DFT results

compound	symmetry	theory	average DOS within approximately ±0.4 eV of the Fermi level [states/eV per atom]
hcp Sc	P6$_{3}$/mmc	optB86b-vdW	1.698